Calculated properties

compound & symmetry & system & functional & remark & result \\
\hline
galena (PbS) & Fm-3m & Y on Pb's site, in the growth that favours it most, with chemical potentials relative to the elements of -4.07 eV for Y and 0 eV for Pb & r2SCAN+rVV10 with HSE06 band edges & not checked against measurements & formation energy with Fermi level at valence band top (charge +1) -0.63 eV; formation energy with Fermi level in mid gap -0.23 eV \\
zinc blende InP & F-43m, no. 216 & nitrogen–sulfur defect pair (N_P–S_P), charge state +1, Cs symmetry & RPBE at r2SCAN's lattice & - & mean distance from N to 4 In neighbours (for the defect's N, 64-site cell, one k-point) 2.264 Å \\